Computed values

Formula	Space group	System	Method	Defect formation energy [eV]
ZrTiSi2	Pmn21	neutral Zr interstitial, 32-atom cell, from the pure elements	PET-MAD-S 1.6 (machine-learned potential)	4.2